{"formula": "trigonal SnPAsO6", "sg": "P312", "case": "lattice parameters set to SnVAsO6 values", "xc": "HISS", "remark": "doubtful", "computed band-gap energy [eV]": 1.7}
{"formula": "YScInN3", "sg": "Imm2", "case": "-0.5% biaxial strain in the (001) plane", "xc": "HSE06 hybrid DFT", "computed band-gap energy [eV]": 2.3}